DFT results

A Ga atom (bonded to 4 O; 3.18 Å from the defect) at interstitial H (charge -1; as H on metal; nearest metals Ga at 1.6 Å, Zn at 2.5 Å, Zn at 2.8 Å, Ga at 3.1 Å and Ga at 3.2 Å) in melt-quenched amorphous InGaZnO4 (quench rate 270 K/ps) was studied in LAK on r2SCAN geometries (remark: such values missed their lab check; a learned potential made the glass; usually not the lowest form at this charge), where its gallium-71 quadrupolar coupling C_Q equals -24.3 MHz. The reaction [C4H12NSi]* + Mo(C6H6)2 → [C4H12NSi]Mo(C6H6)* + C6H6 at a full inhibitor layer of bis(dimethylamino)dimethylsilane (bound by SiMe2(NMe2)2 + H* → SiC4H12N* + C2H7N; 2.1 per nm²) on OH-terminated amorphous SiO2 (4.1 OH nm⁻²) (1.45 nm² cell) was studied in ωB97M-V//r2SCAN+rVV10 (remark: not checked against measurements; from a constrained structure, not a true saddle; one patch of a glass that a learned potential made; the slab has a lower form), where its activation barrier from the adsorbed state equals 1.78 eV.